Simulation summary

Compound, Space group, Method, Energy of mixing from Ag2CuTaTe4 and Li2CuTaTe4 in the P-42m structure [meV/atom]
orthorhombic LiAgCuTaTe4, P222, LDA, -2.739